Calculated properties

We ran r2SCAN+rVV10 on Pca2_1 Hf0.5Zr0.5O2:(Gd,Sc) with 6.25% Gd and 6.25% Sc on the cation sublattice and 3.12% charge-compensating V_O on the O sublattice (fully relaxed, single Hf14Zr14Gd2Sc2O62 SQS) (remark: the polar phase is strongly distorted) and found that its V per cation is 33.82 Å^3 and its mean polar off-site displacement of the anion sublattice from fluorite is 0.186 Å. We ran r2SCAN+rVV10 on a surface Ir atom (bonded to H and 9 Ir, and to C of the adsorbate; level with the adsorbate-free surface's top heavy atom) beside intact adsorbed RuCp2 on bare Ir(111) surface (coverage 0.98 × 10¹⁴ cm⁻²) (remark: partly dissociated, with a bond stretched by over 18%; at best metastable, as a reacted form is lower) and found that its iridium–hydrogen bond length is 1.94 Å, its shortest Ir–Ir bond length is 2.63 Å, its maximum Ir–Ir bond length is 2.81 Å and its iridium–carbon bond distance to the adsorbate is 2.38 Å. We ran rev-vdW-DF2//r2SCAN+rVV10 on the reaction O-SiHMe2* + H → O-SiMe2* + H2 (hydrogen abstraction by a radical; following O-H* + SiH2Me2 → O-SiHMe2* + H2; the grafted Si is bonded to one O of the surface) on α-cristobalite SiO2(101) surface with 4.9 single silanol groups/nm² (1.63 nm² surface cell) (remark: not checked against measurements) and found that its E(separated products) − E(separated reactants) is -0.66 eV, its reaction energy ΔE from non-interacting reactants to adsorbed products, desorption not included is -0.70 eV and its volatile by-product desorption energy is 0.04 eV. When the reaction Si-CH3 + HCl → Si-Cl + CH4 of one molecule with one Si-CH3 bond in porous methylated silica glass (SiCOH) containing two CH3 groups per three Si (modeled by Si27C18O45H54) (one representative site, d(Si–C) = 1.84 Å, attacked Si bound to 3 O + 1 C, leaving C to 3 H + 1 Si, ∠Si–C–X = 111°, 111°, 112°) is calculated with transition-state theory on r2SCAN+rVV10 (remark: not checked against measurements; the glass is a bond-switching model; no tunnelling or back reaction), the common logarithm of the preexponential factor A in s⁻¹ (T = 25 °C, zero-point contribution included) is 12.3, the log₁₀ k (k in s⁻¹, from the reactant complex, 400 °C) is -2.6, the log₁₀ of the pseudo-first-order rate constant per bond in s⁻¹, in equilibrium with gas at 1 bar and 400 °C is -7.3, the common logarithm of the preexponential factor A in s⁻¹ (T = 400 °C, zero-point contribution included) is 12.3, the log₁₀ k (k in s⁻¹, from the reactant complex, 900 °C) is 3.7 and the log₁₀ of the pseudo-first-order rate constant per bond in s⁻¹, in equilibrium with gas at 1 bar and 900 °C is -1.7. We ran LC-ωPBE-D3(BJ)/SMD//B3LYP-D4 on the Si–N bond-breaking reaction of Si(NH2)2(OH)-NHSiH3 (a cluster representing silicon nitride) with HF and acetic acid in water (1 M pre-complexed etchant, +3 explicit H2O, associative route) (remark: this method missed its lab check; the change with temperature is unreliable; probably overstates the barrier, as another protonated group would leave first; a lower path may exist; ωB97M-V's Si-N barriers are far below those from measured etch rates) and found that its common logarithm of the transition-state theory (TST) rate per bond per second with 1 molar pre-associated etchant at 80 °C is 3.0. When C on Al's site next to a vacancy of O in alpha-Al2O3 (R-3c) (charge +3) is calculated with r2SCAN meta-GGA, the O Bader charge averaged over 2 atoms located 1.2 Å from the center of the defect is -1.38 e, the Bader charge of one O atom 1.6 Å from the defect center is -1.36 e, the Bader charge of one O atom 2.5 Å from the defect center is -1.67 e, the Al Bader charge averaged over 2 atoms located 2.8 Å from the center of the defect is 2.49 e, the O Bader charge averaged over 2 atoms located 2.8 Å from the center of the defect is -1.67 e and the O Bader charge averaged over 2 atoms located 3.1 Å from the center of the defect is -1.63 e. We ran vdW-DF2 on phenol adsorbed on bare CoSi2(111), ending in a Si-Co-Si trilayer (coverage 0.91 per nm², intact) (remark: not checked against measurements) and found that its E_ads (negative for stable adsorption) is 0.60 eV. We ran LAK on r2SCAN geometries on an In atom (with a share of the trapped electrons; neighbours O at 2.06, 2.20, 2.43 and 2.46 Å; nearest metal Zn at 2.79 Å; 1.67 Å from the defect) at an O vacancy (charge 0; the missing O was bonded to 1 In and 3 Zn; nearest metals In at 1.7 Å, Zn at 1.7 Å, Zn at 1.7 Å, Zn at 2.6 Å and Zn at 3.3 Å) in non-crystalline In-Zn oxide of metal composition In:Zn = 1:1 (remark: such values missed their lab check, which had only other elements; a learned potential made the glass; the sign means little, as η is near 1) and found that its ¹¹⁵In quadrupole coupling C_Q (eQV_zz/h) is -304 MHz and its asymmetry η_Q of the quadrupole coupling tensor is 0.98. We ran ωB97M-V//PBE0-D3(BJ) on the gas-phase reaction Hf(iPr)(OMe)3 → HfH(OMe)3 + propene (remark: not checked against measurements) and found that its ΔH‡ (298 K), one step is 146.0 kJ mol⁻¹, its ΔG^‡ for one step at 298 K, 1 bar is 151 kJ mol⁻¹, its ΔG^‡ for one step at 500 K, 1 bar is 153 kJ mol⁻¹ and its ΔG^‡ for one step at 700 K, 1 bar is 155 kJ mol⁻¹. When an O atom (neighbours Ga at 1.83 Å (which has 4 O), Zn at 2.00 Å (3 O), In at 2.09 Å (4 O); 2.55 Å from the defect) at interstitial H (charge 0; as H on metal; nearest metals In at 1.8 Å, Ga at 3.0 Å, Ga at 3.6 Å, Zn at 3.6 Å and Zn at 4.3 Å) in a-InGaZnO4 at a low density of 4.75 g/cm³ is calculated with LAK on r2SCAN geometries (remark: a learned potential made the glass; the structure isn't a minimum in HSE06; this form is never the stable one in HSE06), the oxygen-17 isotropic hyperfine coupling (HFC) is -39.0 MHz, the ¹⁷O hyperfine coupling A_xx (smallest-magnitude principal value) is -6.0 MHz, the ¹⁷O hyperfine coupling A_yy (intermediate-magnitude principal value) is -6.0 MHz and the largest-magnitude ¹⁷O A-tensor principal component is -105 MHz. When a CuInP2S6-type monolayer of CuInP2S6 (at +1% biaxial strain, relaxed from a polar start, dipole pointing up) is calculated with r2SCAN+rVV10 (remark: this method missed its lab check), the height of the mobile cation above the layer's middle is 1.358 Å. We ran rev-vdW-DF2 on the reaction CH2C(O)CHC(CH)O* + O* → CH2C(O)CHC(C)O* + OH* on Co(0001) and found that its transition-state C–H bond length for the bond being broken is 1.52 Å, its d_TS(H-O), forming bond is 1.29 Å, its TS imaginary mode frequency with a frozen slab (absolute value) is 1634 cm-1, its q_ads(TS), net Bader charge is -2.47 e and its E_ZPE(TS) − E_ZPE(IS) is -0.12 eV. We ran LAK on r2SCAN geometries on an O atom (bonded to 3 In and 1 Zn at 2.14 to 2.25 Å) in amorphous In-Ga-Zn oxide (In:Ga:Zn = 5:1:6) (defect-free, quenched sample 2) (remark: such values missed their lab check; a learned potential made the glass; the sign means little, as η is near 1) and found that its ¹⁷O QCC (C_Q) is -1.53 MHz. When one Ar atom in a-SiOCN containing 11 at.% H (Si40O40N18C10H14 cell) (at rest in the lowest-energy site of one cell, centered 2.91 Å from the nearest atom of the pristine glass, shortest contact Ar–H 2.90 Å) is calculated with r2SCAN+rVV10 (remark: the glass is a bond-switching model), the argon partial charge from Bader analysis is -0.01 e, the maximum displacement d_max of any glass atom is 0.03 Å and the glass deformation energy E_def is 0.00 eV. When the aqueous reaction Si(OH)3-OH + HF2⁻ (Si–O bond scission) (no further explicit waters, etchant at 1 mol/L, associative path) is calculated with DLPNO-CCSD(T)/CBS//B3LYP-D4 plus ωB97M-V/SMD solvation (remark: this method missed its lab check; with so few waters the separated reactants lie too high, so the etchant seems too reactive), the ΔG(separated reactants → reactant complex) at 25 °C is -7.4 kJ mol⁻¹, the activation free energy from the separated reactants to the first transition state (Si–F bond formation) at 25 °C is 28.2 kJ mol⁻¹, the Gibbs energy of the addition intermediate at 25 °C measured from the isolated reactants is 6.9 kJ mol⁻¹, the Gibbs energy of the Si–O cleavage/H-transfer transition state TS2 at 25 °C relative to the reactants at infinite separation is 19.0 kJ mol⁻¹ and the product-complex free energy at 25 °C, referenced to the free reactants is -36.6 kJ mol⁻¹. We ran r2SCAN-D4//ωB97X-D3(BJ) on gaseous CoCp2 (name: bis(cyclopentadienyl)cobalt) (remark: a ground state's spin is unsure) and found that its E_el(quartet) − E_el(doublet) is 0.57 eV. We ran rev-vdW-DF2 on SiCl3N(CH3)2 surface species on an WSi2(112) slab (tetragonal, Si-terminated) (remark: this method missed its lab check) and found that its adsorption energy (negative values indicate binding) is -0.98 eV and its ΔE_f (references: CH4(g), NH3(g), SiH4(g), HCl(g), H2(g)) is -2.06 eV. When the reaction Hf(NMe2)4 → HfC8H24N4(H)* (in which the surface's O-H bond parts, with what it took from the surface in brackets; Hf(NMe2)4 = tetrakis(dimethylamido)hafnium) at a full inhibitor layer of methoxytrimethylsilane (bound by SiMe3(OMe) + H* → SiC3H9* + CH4O; 2.5 per nm²) on amorphous HfO2 with 6.7×10¹⁴ OH/cm² (lateral cell area 1.19 nm², under 10 Pa of gas) is calculated with transition-state theory on optB88-vdW//r2SCAN+rVV10 (remark: not checked against measurements; a product has no bond to the surface, and might desorb; an unconfirmed saddle; one patch of a glass that a learned potential made; the product can fall back, so it assumes a further step that takes 1 s; with estimated vibrations), the log10 of the net rate per site in s⁻¹ at 150 °C, ignoring competing reactions is -10.0, the log10 of the net rate per site in s⁻¹ at 250 °C, ignoring competing reactions is -12.1 and the log10 of the net rate per site in s⁻¹ at 350 °C, ignoring competing reactions is -13.5. When t-PbTiO3, 180° domain wall, (100) wall plane (+1% epitaxial strain, polar axis along the film normal) is calculated with r2SCAN+rVV10 (remark: not checked against measurements), the DW energy is 165.6 mJ/m², the domain-wall sideways-motion barrier per unit area (entire wall advancing one step) is 71.5 mJ/m², the polarisation change across the domain wall is 177.4 μC/cm2, the interfacial expansion normal to the DW is -1 pm and the largest Bloch-like polar displacement in the wall is 0.260 Å. When non-polar orthorhombic HfO2 (space group Pbcn) co-doped with 3.12 cat.% La and 3.12 cat.% Ta (fully relaxed, single Hf30LaTaO64 SQS) is calculated with r2SCAN+rVV10, the effective coordination number (ECN) of O is 2.9 and the mean interatomic distance from O to its bonded neighbors is 2.080 Å. We ran r2SCAN meta-GGA on a freestanding (111) thin film (t = 0.83 nm) of Cu (Fm-3m, No. 225) (4-layer slab at 300 K, current in the [1-21] direction) (remark: not checked against measurements) and found that its G_ball/W is 12.2 G₀/nm, its G_ballistic/A is 1.15 ×10¹⁵ S/m², its ballistic G/A as a fraction of the bulk value is 1.02 and its conductivity relative to bulk at the same constant relaxation time is 0.982. We ran ωB97M-V/SMD//B3LYP-D4 with no outer waters on the aqueous conversion of [Mn(C6H4O2)(H2O)4] (octahedral, sextet, ligand bound by 2 phenolic O) to [Mn(C6H5O2)(OH)(H2O)2] (trigonal bipyramidal, sextet, ligand bound by 1 phenolic O and 1 phenolic OH, protonated at coordinated phenolic O) (balanced by liquid water; ligand, in any protonation state: catecholate) (remark: not checked against measurements) and found that its Gibbs energy change under standard-state conditions at 25 °C is 18.9 kJ mol⁻¹. When W on Zr's site in monoclinic ZrO2 (P21/c) (net spin 0 μB at charge +2 and 1 μB at charge +1) is calculated with HSE06 hybrid DFT, the ε(+2/+1) − E_v is 2.96 eV and the E_c − ε(+2/+1) is 2.33 eV. We ran rev-vdW-DF2 on free-standing ML TiS3 with O incorporated on an interior S lattice site (remark: not checked against measurements) and found that its formation energy of the neutral defect, referenced to O2 gas and α-S is -1.50 eV.